First-principles data

(111)-oriented bixbyite Y2O3 with a clean surface, top Y atom (originally bonded to 5 O) carrying 3 Cl and 1 CO (the surface has 3 H on its O atoms), 1.94 nm² cell by r2SCAN+rVV10 (remark: a state may be metastable) → Bader atomic charge of Y 2.17 e, summed ligand Bader charge -2.43 e, outward displacement Δz of the yttrium atom 0.77 Å, smallest bond length linking the yttrium atom to the surface 2.14 Å, number of surface atoms still bonded to the Y atom 3